| formula | system | method | remark | result |
|---|---|---|---|---|
| clean (0001) surface of ruthenium | reaction [C4H9S]* + Ru(EtCp)(dmpd) → dmpd* + [C4H9S]Ru(EtCp) (Ru(EtCp)(dmpd) = (2,4-dimethylpentadienyl)(ethylcyclopentadienyl)ruthenium) at a full inhibitor layer of butanethiol (bound by BuSH → C4H9S* + ½ H2; 5.7 per nm²), less one molecule per cell,, 1.57 nm² cell | optB88-vdW//r2SCAN+rVV10 | not checked against measurements; the separated products may be too high | reaction energy (from the separated reactants to the separated products) 3.15 eV |
| Mo(CO)₃(ads) → Mo(CO)₂(ads) + CO(ads) on Mo(110) | - | rev-vdW-DF2 | this method puts whole depositions too far uphill | reaction energy (each species adsorbed separately) 0.35 eV |
| a-Al₂O₃ with an OH site density of 7.2 sites/nm² | reaction O-[C3H9Si]* + MoCp2H2 → O-MoH(C5H5)2* + [C3H9Si]H (MoCp2H2 = bis(cyclopentadienyl)dihydridomolybdenum) at a full inhibitor layer of (dimethylamino)trimethylsilane (bound by SiMe3(NMe2) + H* → SiC3H9* + C2H7N; 2.7 per nm²), 1.11 nm² cell | r2SCAN+rVV10 | not checked against measurements; one patch of a glass that a learned potential made; the slab has a lower form | reaction energy (from the separated reactants to the adsorbed products) 1.10 eV; reaction energy (from the separated reactants to the separated products) 1.50 eV |
| amorphous SiO₂ surface bearing 4.1 OH groups per nm² | reaction O-H* + (O)2SiH(NMe2)* → (O)3SiH* + HNMe2 (later ligand exchange; following O-H* + SiH(NMe2)3 → O-SiH(NMe2)2* + HNMe2 and then O-H* + O-SiH(NMe2)2* → (O)2SiH(NMe2)* + HNMe2; the grafted Si is bonded to two O of the surface), 1.45 nm² cell | ωB97M-V//r2SCAN+rVV10 | not checked against measurements; one patch of a glass that a learned potential made | reaction energy (to the separated products, at the best site found) 1.04 eV |